PET-OMat-S (machine-learned potential) gives a neutral vacancy on the tin sublattice (VSn) (site 1 of 5) in ordered Sn0.3125Ge0.6875 (P1) (Ge-rich environment, 48 atoms per supercell) an energy of formation of 0.3 eV.

r2SCAN+D3(BJ) gives a neutral Te vacancy (site 3 of 6) in Sc2Te3 (P-1) (40-atom cell, Sc-rich) an energy of formation of 1.1 eV.

PET-OMat-S (machine-learned potential) predicts that a neutral vacancy on the tantalum sublattice (VTa) (site 6 of 7) in ordered Ta1.75Nb0.25N (P3m1) (48-atom supercell, referenced to the pure elements) has an energy of formation of 1.9 eV.

MS-PBEl gives a neutral Ne interstitial in Hf3Ti2In3 (P63/mcm) (32-atom cell, from the pure elements) (remark: doubtful: it includes the strain energy of another functional's geometry) an energy of formation of 4.1 eV.

SevenNet-l3i5 (machine-learned potential) predicts that a neutral vacancy on the oxygen sublattice (VO) in BaAu2O2 (I4_1/amd) (30-atom supercell, referenced to the pure elements) has an energy of formation of 2.1 eV.

hybrid DFT (HSE06) gives a neutral carbon interstitial defect (C_i) in Ba3Pt7Sn2 (C2/m) (36-atom supercell, referenced to the pure elements) (remark: doubtful: it includes the strain energy of another functional's geometry) an energy of formation of 1.8 eV.

PET-OMat-S (machine-learned potential) gives neutral antisite rhodium on the zinc sublattice (RhZn) in BaRh2Zn (R3m) (32-atom supercell, referenced to the pure elements) an energy of formation of 1.1 eV.

DFT (r2SCAN) predicts that a neutral carbon interstitial defect (C_i) in SrAu2Ga2 (P4/nmm) (30-atom supercell, referenced to the pure elements) has an energy of formation of 2.7 eV.

DFT-PBEsol predicts that a neutral vacancy on the antimony sublattice (VSb) (site 2 of 2) in Ga7P3As2Sb2 (P1) (28-atom supercell, referenced to the pure elements) has an energy of formation of 2.4 eV.

DFT-PBEsol predicts that a neutral O vacancy in Ba3MgO (Pm-3m) (40-atom cell, from the pure elements) has an energy of formation of 5.7 eV.

rev-vdW-DF2 predicts that neutral antisite bismuth on the magnesium sublattice (BiMg) in MgBi2 (C2/m) (Bi-rich environment, 36 atoms per supercell) (remark: doubtful: it includes the strain energy of another functional's geometry) has an energy of formation of 0.8 eV.

rMS-RPBEl gives a neutral vacancy on the tellurium sublattice (VTe) (site 2 of 6) in MgCd2Zn3Te6 (Pm) (24-atom supercell, referenced to the pure elements) (remark: doubtful: it includes the strain energy of another functional's geometry) an energy of formation of 2.8 eV.

PET-MAD-S 1.6 (machine-learned potential) predicts that a neutral antimony self-interstitial (Sb_i) in ordered Ca4Sb2.5P0.5 (I-4) (28-atom supercell, referenced to the pure elements) has an energy of formation of 0.6 eV.

DFT (r2SCAN) predicts that a neutral rhodium self-interstitial (Rh_i) in Ca2RuRh3Si4 (P-4m2) (30-atom supercell, referenced to the pure elements) has an energy of formation of 1.2 eV.

hybrid DFT (HSE06) gives a neutral C interstitial in Zr2TiN (Immm) (36-atom cell, from the pure elements) (remark: doubtful: it includes the strain energy of another functional's geometry) an energy of formation of -2.0 eV.

DFT-PBEsol predicts that a neutral Al vacancy (site 5 of 6) in Al3As2Sb (P1) (24-atom cell, from the pure elements) (remark: doubtful) has an energy of formation of 3.6 eV.